| Compound | Space group | Theory | V/N [Å³ per atom] |
|---|---|---|---|
| V4Cr | R-3m, No. 166 | SevenNet-0 (machine-learned potential) | 13 |